PBE0-D3(BJ)//ωB97X-D3(BJ) gives the gas-phase dissociative electron attachment e⁻ + tBu-amd → CH3CNC(CH3)3 + NtBu⁻ (parent molecule: the neutral radical of the N,N'-di-tert-butylacetamidinato ligand) (remark: not checked against measurements) a thermodynamic threshold (T = 0 K) of 2.90 eV. ωB97M-V//PBE0-D3(BJ) predicts that gaseous IrCp(CO)(N2) has a ground-state spin multiplicity, M = 2S + 1 of 1. HSE06 (relaxed in HSE06) predicts that interstitial O in amorphous In-Ga-O with an In/Ga atomic ratio of 1/2 (site of a peroxide dumbbell at defect charge 0, one O lying 1.93 Å from Ga and 2.58 Å from In, its partner 2.09 and 2.22 Å from two In atoms) (remark: a learned potential made the glass; not checked against measurements, and a related check on crystals missed; one site in one model) has a (0/−1) level's depth below the conduction band minimum of 0.57 eV, a (−1/−2) level's depth below the conduction band minimum of 1.53 eV, a (0/−2) level relative to the valence band maximum of 1.81 eV, a (0/−1) level relative to the valence band maximum of 2.29 eV and a (−1/−2) level relative to the valence band maximum of 1.32 eV. rev-vdW-DF2 gives surface-bound SiClI2 on silicon-terminated C54-TiSi2(111) a closest Si(ads)–Ti(surf) contact of 2.57 Å, a shortest silicon-silicon bond from adsorbate to surface of 2.79 Å, a closest I(ads)–Si(surf) contact of 3.03 Å, an intra-adsorbate Cl–Si bond length of 2.12 Å and a longest Si-I bond length in the adsorbate of 2.63 Å.